formula, symmetry, case, method, remark, formation energy from the elements [eV per atom], observed
AuB2Zr2, "Cmmm, no. 65", -, DFT-r2SCAN, -, -0.8, -
Hf3S6Te4Zr2, "Cm, no. 8", -, MACE-MPA-0 (machine-learned potential), doubtful: it includes the strain energy of another functional's geometry, -1.3, -
CuGeHfSi, "P4/nmm, no. 129", -, DFT-HSE06, doubtful: it includes the strain energy of another functional's geometry, -0.5, -
PdTe8TiZr2, "Pm, no. 6", "2D form, 1 layer", rVV10, -, -0.5, -
GeSi13, "Cm, no. 8", -, PET-OMat-S (machine-learned potential), -, 0.0, -
AgBaGa3Hg, "P63/mmc, no. 194", -, r²SCAN-L, doubtful: it includes the strain energy of another functional's geometry, -0.2, -
Pb4S3Se, "Cmmm, no. 65", -, DFT-r2SCAN, -, -0.7, -
La2NiS, "Cmcm, no. 63", -, SevenNet-0 (machine-learned potential), -, -1.2, -
Zn2ZrTiSn2O10, Cm, -, SevenNet-0 (machine-learned potential), -, -2.1, -
TaCoNiAl, F-43m, -, DFT-PBEsol, -, -0.4, -
KO4Pt2Rb, "Amm2, no. 38", -, DFT-HSE06, doubtful: it includes the strain energy of another functional's geometry, -0.9, -
H4PdRb2, "I4/mmm, no. 139", -, SOGGA, doubtful: it includes the strain energy of another functional's geometry, -0.3, -
GaAl4P2Sb3, Cm, -, SevenNet-l3i5 (machine-learned potential), -, -0.3, -
C3Ti2V2, "C2/m, no. 12", -, r²SCAN-L, doubtful: it includes the strain energy of another functional's geometry, -0.8, -
KGeO6I, P312, -, TM, doubtful: it includes the strain energy of another functional's geometry, -1.2, -
AgCuIn2S4, "I-42m, no. 121", -, r²SCAN+D4, doubtful: it includes the strain energy of another functional's geometry, -0.6, -
AgAl4CuNi6, "I4/mmm, no. 139", -, PET-OMat-S (machine-learned potential), -, -0.4, -
BaAl2Sn2, I4/mmm, -, PET-OMat-S (machine-learned potential), -, -0.3, -
Cd2HgS2Se, "Cmc21, no. 36", -, DFT-r2SCAN, -, -0.6, -
As2Ni7Te, "I4/mmm, no. 139", -, DFT-PBEsol, -, -0.2, -
NbSn2Te8Zr, "Pm, no. 6", -, r²SCAN+D3(BJ), -, -0.4, -
marcasite FeS2, "Pnnm, no. 58", -, MACE-MPA-0 (machine-learned potential), -, -0.5, "formation enthalpy -169.4 kJ/mol (marcasite, 298 K)"
Ni3Si, "Pm-3m, no. 221", -, DFT-PBEsol, -, -0.5, "formation enthalpy -149 kJ/mol, or -0.386 eV/atom (298 K)"
AgCu3S8Sn2Zn2, "P1, no. 1", -, r²SCAN+SOC, -, -0.5, -